Computed values

hybrid DFT (HSE06) predicts that a Pr substitutional on Cu in CuAlSnSe4 [I-4] (remark: further charges may be stable; 4f levels left out) has an E(+2/0) - E_VBM of 0.92 eV and an E_CBM - E(+2/0) of 0.66 eV.
DD-RSH-CAM gives a Ga-on-In antisite in Ba2InGaO5 [Imma] (remark: further charges may be stable) an E(+2/0) - E_VBM of 0.90 eV and an E_CBM - E(+2/0) of 3.23 eV.
r2SCAN+rVV10 with HSE06 band edges gives O on Bi's site in CaMg2Bi2 [P-3m1] an E(+1/0) - E_VBM of 0.53 eV, an E_CBM - E(+1/0) of 0.59 eV, an E(0/-1) - E_VBM of 0.83 eV and an E_CBM - E(0/-1) of 0.28 eV.
hybrid DFT (HSE06) predicts that O on F's site in L-SbOF [Pnma] has an E(+1/-1) - E_VBM of 1.00 eV and an E_CBM - E(+1/-1) of 3.18 eV.
r2SCAN with HSE06 band edges predicts that interstitial N in MgGeN2 [Cm] has an E(+2/+1) - E_VBM of 0.27 eV, an E_CBM - E(+2/+1) of 2.49 eV, an E(0/-1) - E_VBM of 1.94 eV and an E_CBM - E(0/-1) of 0.82 eV.
r2SCAN with HSE06 band edges gives F on O's site in SrCu2O4 [I41/a] an E(+1/0) - E_VBM of 1.55 eV and an E_CBM - E(+1/0) of 0.76 eV.
hybrid DFT (HSE06) gives a F substitutional on Se in La2Ag2O2TeSe [P4mm] an E(+1/0) - E_VBM of 0.98 eV, an E_CBM - E(+1/0) of 1.07 eV, an E(0/-1) - E_VBM of 1.03 eV and an E_CBM - E(0/-1) of 1.02 eV.
DD-RSH-CAM gives a Hf interstitial in Hf3SiO8 [I-42m] (remark: further charges may be stable) an E(+4/+2) - E_VBM of 4.81 eV, an E_CBM - E(+4/+2) of 2.71 eV, an E(+2/+1) - E_VBM of 5.97 eV, an E_CBM - E(+2/+1) of 1.55 eV, an E(+1/0) - E_VBM of 6.04 eV and an E_CBM - E(+1/0) of 1.48 eV.
r2SCAN+rVV10 with HSE06 band edges gives a Se-on-B antisite in Tl3BSe3 [P2_1/m] an E(+1/-1) - E_VBM of 0.42 eV and an E_CBM - E(+1/-1) of 0.81 eV.
hybrid DFT (HSE06) gives V on Ge's site in Be2Ge2AsP3 [C2] an E(0/-1) - E_VBM of 0.35 eV and an E_CBM - E(0/-1) of 1.13 eV.
hybrid DFT (HSE06) predicts that a La interstitial in lanthanum orthoantimonate [P2_1/c] (remark: further charges may be stable) has an E(+3/+1) - E_VBM of 3.57 eV and an E_CBM - E(+3/+1) of 1.39 eV.
hybrid DFT (HSE06) predicts that a Ti substitutional on Hf in ordered Hf0.5Zr0.5O2 [Pc] (modeled as an ordered alloy) (remark: the host may rearrange around Ti_Hf(+2)) has an E(+2/+1) - E_VBM of 0.42 eV and an E_CBM - E(+2/+1) of 5.16 eV.
DD-RSH-CAM predicts that a Ta substitutional on Si in 4H-silicon carbide (position 2a, x/a = 0, y/b = 0, z/c = 0) (remark: further charges may be stable) has an E(+1/0) - E_VBM of 2.61 eV, an E_CBM - E(+1/0) of 0.75 eV, an E(0/-1) - E_VBM of 3.28 eV and an E_CBM - E(0/-1) of 0.08 eV.
r2SCAN with HSE06 band edges predicts that an In-on-Y antisite in YIn3S6 [P2_1/m] has an E(+2/0) - E_VBM of 0.71 eV, an E_CBM - E(+2/0) of 1.26 eV, an E(0/-1) - E_VBM of 1.47 eV, an E_CBM - E(0/-1) of 0.51 eV, an E(-1/-2) - E_VBM of 1.65 eV and an E_CBM - E(-1/-2) of 0.33 eV.
hybrid DFT (HSE06) gives a Nb substitutional on Zr in 1T-zirconium diselenide an E(+1/0) - E_VBM of 0.41 eV, an E_CBM - E(+1/0) of 0.55 eV, an E(0/-1) - E_VBM of 0.87 eV and an E_CBM - E(0/-1) of 0.10 eV.
r2SCAN+rVV10 with HSE06 band edges predicts that a S interstitial in YPSe3S [P-1] (remark: further charges may be stable) has an E(+2/0) - E_VBM of 0.19 eV and an E_CBM - E(+2/0) of 1.96 eV.
hybrid DFT (HSE06) gives a N substitutional on S in kesterite Ag2ZnGeS4 [I-4] an E(0/-1) - E_VBM of 0.62 eV and an E_CBM - E(0/-1) of 1.54 eV.
hybrid DFT (HSE06) gives a Mg substitutional on Sc in bixbyite scandium(III) oxide (remark: the host may rearrange around Mg_Sc(+1)) an E(+1/0) - E_VBM of 0.51 eV and an E_CBM - E(+1/0) of 5.19 eV.
hybrid DFT (HSE06) predicts that a Sn-on-Cu antisite in Cu6SnWS8 [F-43m] (remark: further charges may be stable) has an E(+1/0) - E_VBM of 1.56 eV and an E_CBM - E(+1/0) of 0.05 eV.
PBE0 gives a C substitutional on O next to a Hf substitutional on Si in quartz (silicon dioxide) [P3_221] (remark: C_O–Hf_Si(-1) has rearranged away from the named sites) an E(0/-1) - E_VBM of 4.46 eV.
DD-RSH-CAM gives a Ga substitutional on Ge in alpha-germanium monoselenide [Pnma] an E(+1/0) - E_VBM of 0.43 eV, an E_CBM - E(+1/0) of 0.92 eV, an E(0/-1) - E_VBM of 0.49 eV and an E_CBM - E(0/-1) of 0.86 eV.
r2SCAN with HSE06 band edges gives a F substitutional on O in Ruddlesden-Popper Sr2HfO4 [I4/mmm] (on the 4e position, fractional coordinates 0, 0, 0.16) (remark: The perfect crystal gains by a distortion that a defect or a carrier set off in another calculation, so it is probably unstable at 0 K, and these numbers are for the undistorted form) an E(+1/-1) - E_VBM of 4.67 eV and an E_CBM - E(+1/-1) of 0.59 eV.
PBE0 gives a Ca substitutional on Zr next to a Cl substitutional on O in monoclinic zirconium oxide an E(-1/-2) - E_VBM of 5.46 eV.
hybrid DFT (HSE06) gives Br on S's site in TbSF [P4/nmm] (remark: 4f levels left out) an E(+1/0) - E_VBM of 2.15 eV and an E_CBM - E(+1/0) of 0.02 eV.